DFT results

S2Sb3Te2(1 0 -1) in #12 was studied in r²SCAN+rVV10, where its valence band maximum below the vacuum level equals 4.5 eV.